We ran HSE06 ΔSCF on r²SCAN geometries on a Si–Ga defect pair (Si$_\text{Al}$–Ga$_\text{Al}$) in alpha-aluminum oxide (space group R-3c) (charge -1, atom: O with 1 Si at 1.79 Å and 2 Al at 1.82 to 1.86 Å, 1.8 Å from the defect) (remark: such values missed their lab check) and found that its core-level O 1s binding-energy shift (relative to the perfect crystal) is -0.66 eV. We ran PBEsol ΔSCF on r²SCAN geometries on a Hf–Hf defect pair (Hf$_\text{La}$–Hf$_\text{La}$) in hexagonal lanthana (charge 0, on the O site with 4 La at 2.37 to 2.45 Å, atom: O with 2 Hf at 2.10 to 2.13 Å and 2 La at 2.48 to 2.49 Å, 2.1 Å from the defect) (remark: such values missed their lab check) and found that its core-level O 1s binding-energy shift (relative to the same site in the perfect crystal) is 0.41 eV and its core-level O 1s binding-energy shift (relative to the mean over O's sites in the perfect crystal) is 0.54 eV. We ran HSE06 ΔSCF on r²SCAN geometries on an O atom (neighbours Ga at 1.81 Å (which has 4 O), Ga at 1.85 Å (4 O), In at 2.15 Å (6 O); 3.62 Å from the defect) at an O vacancy with one H 2.7 Å away (charge -1; as H on metal; the missing O was bonded to 1 In and 2 Ga; the metals nearest to the vacant site are Ga at 0.8 Å, In at 2.3 Å, Ga at 2.8 Å, Ga at 3.2 Å and Ga at 3.5 Å) in amorphous In-Ga oxide (In:Ga = 1:2) (remark: not checked against measurements; a learned potential made the glass; metals trap two of the electrons, and in HSE06 such forms are almost never as stable as charge +1; without the cell's charged background, about 0.2 eV higher per unit of positive charge) and found that its core-level O 1s binding-energy shift (relative to its element's mean in the defect-free film) is -0.32 eV. When an O atom (bonded to 3 Al at 1.73 to 2.06 Å; 4.7 Å from the defect's centre; 4.2 Å into the amorphous Al2O3 from the other interface) at an O vacancy (charge 0; 3.3 Å into the amorphous Al2O3 from the interface) in a stack of amorphous Al$_{2}$O$_{3}$ on an amorphous In$_{3}$GaZn$_{2}$O$_{8}$ substrate is calculated with r²SCAN ΔSCF on HSE06 geometries (remark: atoms' shifts narrowly missed their lab check; one small model of the interface), the core-level O 1s binding-energy shift (relative to the same atom without the defect) is -0.05 eV. We ran HSE06 ΔSCF on r²SCAN geometries on an O–O defect pair (O$_\text{P}$–O$_\text{P}$) in zinc blende gallium(III) phosphide (charge -2, atom: O with 3 Ga at 1.88 to 2.01 Å, part of the defect) (remark: such values missed their lab check; one k-point can split like atoms by about 0.3 eV) and found that its core-level O 1s binding-energy shift (relative to O on P's site at charge +1) is -2.13 eV. We ran HSE06 ΔSCF on r²SCAN geometries on Ir on the Ge site in argutite (germania) (charge -1, atom: O with 2 Ge at 1.84 to 1.85 Å and 1 Ir at 2.01 Å, 2.0 Å from the defect) (remark: such values missed their lab check) and found that its core-level O 1s binding-energy shift (relative to the perfect crystal) is -0.69 eV. We ran r²SCAN ΔSCF on HSE06 geometries on an O atom (bonded to 2 Si at 1.62 to 1.68 Å with an angle of 118°; 3.1 Å from the defect's centre; 4.0 Å into the amorphous SiO2 from the interface at the Si face (0001) of 4H-SiC) at interstitial H (charge +1; 1.4 Å into the amorphous SiO2 from the interface at the Si face (0001) of 4H-SiC) in a stack of nitrided 4H-SiC/SiO$_{2}$ stack with (0001) and (000-1) interfaces (remark: atoms' shifts narrowly missed their lab check; one small model of the interface) and found that its core-level O 1s binding-energy shift (relative to the same atom without the defect) is 0.90 eV. When an O atom (in O3Ru; bonded to Ru, and to Si of the surface; O-Ru 2.01 Å, O-surface Si 1.62 Å) of reacted RuO4 (split into O3Ru (on Co and Si) and O (on Co and Si)) on CoSi$_{2}$(111) without adsorbates, its outer trilayer consisting of one Co plane between two Si planes (adsorbate coverage of 0.91 per nm²) is calculated with PBEsol ΔSCF on r²SCAN+rVV10 geometries (remark: not checked against measurements; other products may be lower), the core-level O 1s binding-energy shift (relative to O bonded to Ru in gaseous RuO4, after adding the adsorbate-free surface's work function) is -4.68 eV.